rock-salt HfC (space group Fm3̄m), +1.5% shear, axes [001] and [110] by PBE -> lowest optical-branch frequency at the BZ center (negative for an imaginary mode) 418.5 1/cm
fcc Cu by PBEsol -> C44 92.62 GPa, Poisson's ratio (Hill) 0.341, isotropic aggregate V_P 5.130 km/s, shear sound speed (polycrystalline) 2.521 km/s, elastic-constant Debye temperature T_D 375.2 K; vs expt.: C44 75.4 GPa (cubic, single crystal, 298 K), Poisson's ratio 0.35 (annealed), longitudinal speed of sound 5.01 km/s (approximate), transverse speed of sound 2325 m/s (fcc), Debye temperature 315 K (fcc, 298 K)